* Y2HfO5 (space group Cmcm), (001) surface, 16.1 Å film: GGA-PBEsol surface energy 1.39 J/m^2
* tetragonal Li2CdSiS4 (space group #82), (100) surface, 8.4 Å slab: r²SCAN surface energy 0.61 J/m^2
* orthorhombic Hf4RhPd (space group #65), (100) surface, 9.2 Å slab: PET-OMat-S (machine-learned potential) surface energy 1.65 J/m^2
* V4ZnAlC2 (space group P-6m2), (11-20) surface, 5.8 Å film: GGA-PBEsol surface energy 3.06 J/m^2
* hexagonal BaGeAs (space group #187), (11-20) surface, 13.7 Å slab: optB88-vdW (remark: doubtful: it includes the strain energy of another functional's geometry) surface energy 0.38 J/m^2
* tetragonal gadolinium chromate(V) (space group #141), (110) surface, 5.1 Å slab: MACE-MPA-0 (machine-learned potential) surface energy 0.72 J/m^2
* monoclinic Zr2Pt2Ga (space group #15), (100) surface, 13.3 Å slab: GGA-PBEsol surface energy 2.09 J/m^2
* orthorhombic WTi2VO8 (space group #65), (100) surface, 9.8 Å slab: optPBE-vdW (remark: not the ground state; doubtful: it includes the strain energy of another functional's geometry) surface energy 1.08 J/m^2
* rhombohedral Rh3Co4 (space group #166), (11-20) surface, 5.2 Å slab: LDA (remark: doubtful: it includes the strain energy of another functional's geometry) surface energy 3.10 J/m^2
* trigonal Rb2KRhCl6 (space group #164), (11-20) surface, 10.5 Å slab: rev-vdW-DF2 surface energy 0.23 J/m^2
* Cr3Rh4 (space group C2/m), (001) surface, 11.6 Å film: GGA-PBEsol surface energy 2.64 J/m^2
* hexagonal Sr2Mg6Sn3 (space group #189), (10-10) surface, 7.5 Å slab: HSE (remark: doubtful: it includes the strain energy of another functional's geometry) surface energy 0.63 J/m^2
* hexagonal CsZnAs (space group #187), (11-20) surface, 4.2 Å slab: PBEsol+D3 (remark: doubtful: it includes the strain energy of another functional's geometry) surface energy 0.54 J/m^2
* orthorhombic PdNi2B (space group #63), (001) surface, 13.3 Å slab: GGA-PBEsol surface energy 2.36 J/m^2
* Zr5Ni2 (space group C2/c), (001) surface, 9.3 Å film: GGA-PBEsol surface energy 1.81 J/m^2
* perovskite gadolinium chromite, (100) surface, 11.0 Å slab: HISS (remark: not the ground state; doubtful: it includes the strain energy of another functional's geometry) surface energy 1.72 J/m^2
* Ti5Si (space group Cmmm), (100) surface, 3.9 Å film: vdW-DF-cx (remark: doubtful: it includes the strain energy of another functional's geometry) surface energy 2.10 J/m^2
* rhombohedral TiW6 (space group #148), (11-20) surface, 17.6 Å slab: GGA-PBEsol surface energy 3.80 J/m^2
* tetragonal Ca5Ga (space group #123), (101) surface, 10.9 Å slab: SCAN+rVV10 (remark: doubtful: it includes the strain energy of another functional's geometry) surface energy 0.74 J/m^2
* TiW2 (space group I4/mmm), (001) surface, 19.0 Å film: PET-OMAD-S (machine-learned potential) surface energy 4.45 J/m^2
* rhombohedral Mg4IrCu2 (space group #166), (0001) surface, 7.0 Å slab: LDA (remark: doubtful: it includes the strain energy of another functional's geometry) surface energy 0.97 J/m^2
* Ag2V3S6Se (space group P-62m), (10-10) surface, 14.1 Å film: LDA (remark: doubtful: it includes the strain energy of another functional's geometry) surface energy 1.23 J/m^2
* tetragonal Zr2ZnIn (space group #139), (100) surface, 10.8 Å slab: r2SCAN+SOC (remark: doubtful: it includes the strain energy of another functional's geometry) surface energy 1.51 J/m^2
* monoclinic Ti2Ru3Ni2Al3 (space group #12), (100) surface, 11.9 Å slab: MACE-MPA-0 (machine-learned potential) surface energy 2.33 J/m^2
* tetragonal ZrIrPtZn (space group #119), (100) surface, 8.2 Å slab: GGA-PBEsol surface energy 2.30 J/m^2
* triclinic Li5CuO4 (space group #2), (100) surface, 13.2 Å slab: HISS (remark: doubtful: it includes the strain energy of another functional's geometry) surface energy 0.61 J/m^2
* Ba2Au (space group I4/mcm), (100) surface, 3.9 Å film: PET-MAD-S 1.6 (machine-learned potential) surface energy 0.50 J/m^2
* hexagonal V4AuSiC2 (space group #187), (11-20) surface, 4.4 Å slab: GGA-PBEsol surface energy 2.75 J/m^2
* tetragonal MnAl4 (space group #87), (110) surface, 13.2 Å slab: LDA (remark: doubtful: it includes the strain energy of another functional's geometry) surface energy 1.62 J/m^2
* hexagonal BaSrO2 (space group #187), (11-20) surface, 3.6 Å slab: r²SCAN surface energy 0.51 J/m^2
* tetragonal Ga2GeTe (space group #122), (110) surface, 12.6 Å slab: WC (remark: doubtful: it includes the strain energy of another functional's geometry) surface energy 0.59 J/m^2
* hexagonal Fr2RbSb (space group #194), (0001) surface, 18.0 Å slab: mBEEF (remark: doubtful: it includes the strain energy of another functional's geometry) surface energy 0.11 J/m^2